{"compound": "LiDyPd4", "space_group": "F-43m, No. 216", "method": "DFT-LDA", "calculated band gap Eg [eV]": 0.00}
{"compound": "ordered MoS0.25Se1.75", "space_group": "Pm, No. 6", "method": "r²SCAN+rVV10", "calculated band gap Eg [eV]": 0.92}